First-principles data

## Lu3MnFeSb3O14 (R-3m)
PBEsol results
remark: not the ground state
net magnetization: 0.4 μ_B/atom

## Lu6ZnIn2 (P-62m)
r²SCAN results
N(E) within ~0.2 eV of E_F: 1.213 states/eV per atom

## Cu3AgZn2Si2Se8 (C2)
PBEsol results
CBM effective mass: 0.06 mₑ

## hafnium manganese telluride Hf2MnTe4 (C2/m)
PBEsol+DMFT results
calculated energy gap: 0.0 eV

## Cd3PbS2Te2 (R3m)
WC results
hole effective mass m_h* harmonically averaged over directions: 0.282 mₑ

## AgBiSiSe4 (P1)
PBEsol results
mass density: 5.890 g/cm^3
avg. NN distance r_NN: 2.405 angstrom
a: 6.716 angstrom
b: 6.854 angstrom
unit-cell edge length c: 12.98 angstrom

## In2Se (Pnnm), at 8 GPa
r²SCAN results
a: 11.04 angstrom
b: 14.33 angstrom
unit-cell edge length c: 3.645 angstrom
mass density: 7.110 g/cm^3
avg. NN distance r_NN: 2.719 angstrom
min. Se–1NN distance: 2.691 angstrom
observed: In2Se (phase not stated) at ambient pressure: density 6.17 g/cm³

## rubidium barium zinc sulfide Rb2BaZn2S4 (C2/m)
PBEsol results
calculated smallest valence-to-conduction band gap at the same k-point: 1.968 eV

## BaV2HfO6 (P4/mmm)
SevenNet-l3i5 (machine-learned potential) results
frequency of the lowest Γ-point optical mode (negative values denote imaginary frequencies): -228.1 cm^-1

## V-Mn-Ir-Ni compound VMnIrNi (Pmmm)
PBEsol results
remark: doubtful
B_0: 242 GPa

## Fe-Co-Mn compound FeCoMn (Pnma)
PBEsol results
Debye temperature Θ_D from the average sound velocity: 687.1 K

## PbCd2STe2 (Imm2), +1.5% biaxial strain in the (001) plane
HSE06 results
calculated smallest valence-to-conduction band gap at the same k-point: 1.881 eV
strain energy E_s: 1.316 meV/atom
average in-plane stress (tensile positive): 0.447 GPa